Cu3V4Se8 (Cm, #8)
functional: r2SCAN
ΔH_f: -0.7 eV/atom

Zn5Ga2Al (Pbam)
functional: r2SCAN
ΔH_f: 0.1 eV/atom

ordered BaSn0.5Ge0.5 (Amm2, #38)
functional: r2SCAN
ΔH_f: -0.8 eV/atom

Na2ZnGeBr6 (R3)
functional: r2SCAN+rVV10
ΔH_f: -1.1 eV/atom

CaPdBi2 (Cmcm, #63)
functional: r2SCAN+rVV10
ΔH_f: -0.6 eV/atom

Zr3MoRh2 (P-3m1, #164)
functional: r2SCAN
ΔH_f: -0.6 eV/atom

Y3ScSb2 (Ibam, #72)
functional: r2SCAN+rVV10
ΔH_f: -1.0 eV/atom

C5H16CrN2O4 (P-1, #2)
functional: r2SCAN+rVV10
ΔH_f: -0.6 eV/atom

BaPt2Si (Pnma, #62)
functional: r2SCAN
ΔH_f: -1.0 eV/atom

Mg6HgPb2 (P-62m, #189)
functional: r2SCAN
ΔH_f: -0.2 eV/atom

Tl2SmP2S7 (C2/c, #15)
functional: r2SCAN+rVV10
ΔH_f: -0.9 eV/atom

IrTe7Br7 (P-1, #2)
functional: r2SCAN+rVV10
ΔH_f: -0.3 eV/atom

TaCrSi2 (Pbam, #55)
functional: r2SCAN
ΔH_f: -0.4 eV/atom

TiPt3Al2 (P-3m1)
functional: r2SCAN
ΔH_f: -1.0 eV/atom

LaNi3Ir2 (Cmmm, #65)
functional: r2SCAN
ΔH_f: -0.4 eV/atom

Ca8Fe5Al3O20 (P1)
functional: r2SCAN+U
ΔH_f: -2.8 eV/atom